DFT results

According to PBEsol on r2SCAN geometries, molybdenum mononitride (MoN) (Pnma, No. 62) has a heat of formation of -0.60 eV per atom. As measured, MoN (phase not stated) has a formation enthalpy of -17 kcal/mol, or -0.369 eV/atom.